First-principles data

In2SiO5 (P-1) was studied in r2SCAN+rVV10, where its mass density equals 5.78 g/cm^3, its E_hull (compound itself excluded from the hull) equals 28 meV/atom and its cohesive energy per atom equals 5.37 eV atom⁻¹.
RbDySe2 (R-3m) was studied in r2SCAN+rVV10 (remark: 4f moments left out), where its magnetization M equals 0.0 μ_B/atom.
Within DFT (r2SCAN), a (121)-oriented ZrFeCo surface (Imma, orthorhombic) is found to have a surface energy γ of 2.3 J/m².
Within DFT (r2SCAN), Ta3In2C2 (P63/mmc) is found to have a volume per atom of 16 Å3/atom.
Within PBEsol against the same mixture relaxed again, MgZrNi3ZnSb3 (Cm, monoclinic) (compare: mixture) is found to have a ΔE vs. competing-phase mixture (PBEsol) of 36 meV/atom.
Sc6Ta2C7 (C2/m) was studied in DFT (r2SCAN), where its G equals 127 GPa and its modulus of elasticity equals 309 GPa.
a (100)-oriented La8Sc8SbAsSe20Br2 surface (P1, triclinic) was studied in DFT (r2SCAN), where its surface energy γ equals 0.6 J/m².
Nb3S4 (P6_3/m, hexagonal) was studied in DFT (r2SCAN), where its volume per atom equals 19 Å3/atom.